{"formula": "monoclinic Ba₂BiTaO₆", "case": "-2% uniaxial strain along [001]", "xc": "DFT-PBEsol", "strain energy per atom [meV/atom]": 3.222, "longitudinal stress in uniaxial tension (+) or compression (−) [GPa]": -3.294}
{"formula": "La2Zn2PSbO2", "sg": "P4mm", "case": "-1.5% uniaxial strain along [100]", "xc": "DFT-PBEsol", "strain energy per atom [meV/atom]": 1.770, "longitudinal stress in uniaxial tension (+) or compression (−) [GPa]": -2.095}
{"formula": "Zr₂SnPtSe₈", "sg": "P3m1", "case": "+2% biaxial strain in the (0001) plane", "xc": "BEEF-vdW", "strain energy per atom [meV/atom]": 7.863, "average in-plane stress (σ_xx + σ_yy)/2 (tensile > 0) [GPa]": 2.215}
{"formula": "K₄H₂ClBr", "sg": "P2/m", "case": "+3% biaxial strain in the (001) plane, other dimensions held", "xc": "PET-OMat-S (machine-learned potential)", "strain energy per atom [meV/atom]": 4.730, "average in-plane stress (σ_xx + σ_yy)/2 (tensile > 0) [GPa]": 0.831}
{"formula": "ZrPtSSe3", "sg": "P3m1", "case": "+1.5% biaxial strain in the (0001) plane", "xc": "r²SCAN+D3(BJ)", "strain energy per atom [meV/atom]": 5.295, "average in-plane stress (σ_xx + σ_yy)/2 (tensile > 0) [GPa]": 2.431}
{"formula": "rock-salt titanium carbide", "sg": "Fm3̄m", "case": "+0.75% uniaxial strain along [001]", "xc": "GFN1-xTB (tight binding)", "strain energy per atom [meV/atom]": 0.630, "longitudinal stress in uniaxial tension (+) or compression (−) [GPa]": 2.613}
{"formula": "27R-SiC", "sg": "R3m", "case": "-1.6% biaxial strain in the (0001) plane", "xc": "EDIP (force field)", "strain energy per atom [meV/atom]": 8.668, "average in-plane stress (σ_xx + σ_yy)/2 (tensile > 0) [GPa]": -8.528}
{"formula": "Al2InGa2As5", "sg": "Cm", "case": "+2.4% biaxial strain in the (010) plane", "xc": "DFT-r2SCAN", "strain energy per atom [meV/atom]": 12.62, "average in-plane stress (σ_xx + σ_yy)/2 (tensile > 0) [GPa]": 3.433}